We ran GGA-PBEsol on Pca2₁ HfO2 with 6.25% La on cation sites and 3.12% H on anion sites (zero pressure, one Hf30La2O62H2 SQS) and found that its ⟨ε^S⟩, static relative permittivity is 22.6, its clamped static relative permittivity along a (long axis) is 20.1, its static dielectric constant along b at fixed strain is 24.5 and its low-frequency dielectric constant along [001], the polar axis, at constant strain is 23.2.
When a nearest-neighbor N_{O}–Mg_{Al} pair in θ-Al2O3 (C2/m, #12) (lowest-energy structure taken separately for each charge) is calculated with HSE06 hybrid DFT (remark: the pair may not be bound; the supercell may bias an open shell's anisotropy; a charge isn't stable at this strain; not checked against measurements), the CTL (0/-1) referenced to the valence band edge, -2% in-plane biaxial strain on (001) is 1.603 eV.
When the point defect Mn_{B} in cubic BN (F-43m, #216) (total spin moment of 1 μB in the +1 charge state and 2 μB in the 0 charge state, with a metastable structure in the 0 charge state) is calculated with DD-r2SCAN (remark: a lower electronic state was found; such values missed their lab check), the vertical optical emission energy, conduction band to defect, charge +1 before capture is 3.46 eV, the vertical optical ionization energy, electron to the conduction band, initial charge state 0 is 4.89 eV, the vertical luminescence energy for valence-band hole capture, initial defect charge 0 is 1.79 eV and the Franck-Condon photoionization energy for hole release from charge +1 is 3.21 eV.
When the gas-phase ligand-exchange reaction GeH4 + SiCl4 → GeH3Cl + SiHCl3 is calculated with ωB97X-D3(BJ), the Ge–H bond distance (reacting bond, first reactant) is 1.53 angstrom, the Mayer bond order of the reacting Ge-H bond in the first reactant is 0.96, the Hirshfeld atomic charge on germanium in reactant 1 is 0.24 e, the length of the reacting Si–Cl bond in the second reactant is 2.02 angstrom, the Mayer bond order of the second reactant's reacting silicon–chlorine bond is 1.25 and the Hirshfeld charge of the silicon atom in the second reactant is 0.34 e.
We ran LAK on r2SCAN geometries on an O atom (bonded to 4 In; 3.59 Å from the defect) at an O vacancy holding two H (charge +2; as one H on metal and a hydroxyl; the missing O was bonded to 2 In and 1 Zn; nearest metals Zn at 1.9 Å, In at 2.3 Å, In at 2.5 Å, Zn at 2.7 Å and In at 3.4 Å) in amorphous In-Zn oxide (In:Zn = 5:1) (remark: such values missed their lab check; a learned potential made the glass) and found that its nuclear quadrupole coupling constant C_Q of ¹⁷O is 3.19 MHz.
When a Hf atom (in Cl3Hf; bonded to 3 Cl, and to 2 O and W of the surface) of the adsorbed product of the step HfCl4 → HfCl3* + Cl* on W(110), with half a layer of O in threefold hollows (2×1) (coverage 0.88 per nm²) is calculated with r2SCAN ΔSCF on r2SCAN+rVV10 geometries (remark: not checked against measurements; the product may have lower forms; less sure for a transition metal in a compound), the XPS chemical shift of Hf 4f7/2 vs. Hf bonded to 4 Cl in HfCl4(g) (adsorbate-free surface work function added) is -2.79 eV, the hafnium 4f7/2 chemical shift (initial-state part, relative to hafnium bonded to 4 Cl in HfCl4 vapour, after adding the work function of the surface without adsorbates) is -0.20 eV and the final-state (FS) term of the Hf 4f7/2 CLS (ref. Hf bound to 4 Cl in HfCl4 gas, adsorbate-free surface WF added) is -2.59 eV.
We ran r2SCAN on r2SCAN+rVV10 geometries on intact adsorbed GaEt3 on clean CoSi2(111) with the surface stacking sequence Si/Co/Si (adsorbed at a surface density of 0.91 × 10¹⁴ per cm²) (remark: at best metastable, as a reacted form is lower) and found that its WF after adsorption is 5.24 eV.
When a nearest-neighbor V_{Si}–C_{Si} pair in alpha-quartz O2Si (P3221, #154) (charge -3, spin 1/2, about C1 symmetry, nucleus: C with 3 O at 1.20 to 1.35 Å, part of the defect, 8.78 Å from the atom with the most spin) is calculated with PBEsol on HSE06 geometries (remark: HSE06, which gave the structure, may spread the hole too far), the isotropic HFCC for ¹³C is 0.00 MHz, the dipolar ¹³C hyperfine coupling constant T (A∥ = a_iso + 2T) is 0.06 MHz and the ∫(ρ↑ − ρ↓) dV over the atom's Voronoi cell is 0.000 electrons.
We ran r2SCAN+rVV10 on a C atom (in a molecule with no bond to the surface; bonded to O and Co; one of 6 alike) of intact adsorbed dicobalt hexacarbonyl tert-butylacetylene on β-Si3N4(0001) surface with 6.0 NH2 and 6.0 NH groups per nm² (adsorbed at a surface density of 0.67 × 10¹⁴ per cm²) and found that its bonded C–O distance is 1.14 angstrom, its bonded C–Co distance is 1.78 angstrom and its vertical position with respect to the top non-H surface atom prior to adsorption is 3.1 angstrom.
When the point defect K_{Al} in wurtzite AlN (P63mc, #186) (N↑ − N↓ equivalent to 0 μB at q = +2 and 1 μB at q = +1) is calculated with r2SCAN meta-GGA (remark: the spin is unsure; may be a broken-symmetry spin state; such values missed their lab check), the Franck–Condon shift dFC in charge state +2, from the geometry of charge state +1 is 0.61 eV, the HR factor, q = +2, starting at the q = +1 geometry is 9.2, the effective vibrational energy ħΩ of the charge +2 state along the +2/+1 configuration coordinate is 55 meV, the Franck–Condon shift dFC in charge state +1, from the geometry of charge state +2 is 0.47 eV, the HR factor, q = +1, starting at the q = +2 geometry is 6.9 and the effective vibrational energy ħΩ of the charge +1 state along the +2/+1 configuration coordinate is 53 meV.
When diamond (Fd-3m) with 1.56% of the C atoms replaced by Tl (2.8×10²¹ cm⁻³) (periodic dopants in charge state q = 0, undoped lattice parameters from r2SCAN) is calculated with r2SCAN meta-GGA, the mean stress-free linear lattice strain is 1.731 % and the lattice strain Δa/a0 normalised by the number of dopant atoms per unit volume is 6.25 Å3.
When vacancy-compensated Sr-doped Hf0.5Zr0.5O2 (monoclinic, P21/c) with 3.12% Sr on cation sites and 1.56% vacancies on O sites (coherent with the (001) plane of the polar phase at -2% biaxial strain, in its own most stable orientation, one SQS supercell (Zr16Hf15SrO63)) is calculated with r2SCAN meta-GGA (remark: not checked against measurements), the energy difference from the polar Pca2_1 film, E − E_film(Pca2_1) is -30.3 meV per formula unit.
When an ordered monolayer of the carboxylic acid C9H18O2 (R-COOH → RCOO* + H*, R = octyl, H* on a surface anion) on clean wz-ZnO(10-10) surface (molecules packed at 3.98 per nm², 2 to a cell) is calculated with r2SCAN+rVV10 on rev-vdW-DF2 geometries (remark: this kind of calculation missed its lab check; such changes were mostly too negative), the change in work function after coating, taken as the vacuum-level step with band bending neglected is -0.62 eV.
We ran ωB97M-V/C-PCM//B3LYP-D4 on the aqueous oxidation of the Si-Si bond of SiH2(NH2)-SiH3 (a cluster model of silicon-rich nitride) by peracetic acid (1 M etchant, +3 explicit H2O, multi-step oxidation) (remark: this method missed its lab check) and found that its ΔG of the adduct intermediate with respect to the separate reactants at 25 °C is -14.4 kJ/mol, its TS2 Gibbs energy relative to the reactant asymptote, 2 Si-O bonds forming, Si-Si breaking and O-O breaking, 25 °C is 31.1 kJ/mol and its relative free energy of the product complex (PC) at 25 °C, with the sum of the isolated reactants set to zero is -554.8 kJ/mol.
We ran HSE06 at r2SCAN's lattice on a nearest-neighbor Si_{Zr}–Sc_{Zr} pair in baddeleyite (O2Zr) (charge -1, C1 symmetry, local vibrational mode: the 3rd highest of 3, mainly a stretch of O-Si) (remark: its lab check passed, but had no case like this) and found that its harmonic frequency is 868 cm⁻¹.
When the intermediate in the aqueous oxidation of the Si-H bond of Si(OH)3-H by H2O2 with HF (3 further explicit waters, etchant at 1 mol/L, its parts already together, multistep oxidation; at this point: adduct) is calculated with B3LYP-D4/C-PCM, the Si-H bond distance (bond to the leaving group) is 1.485 angstrom.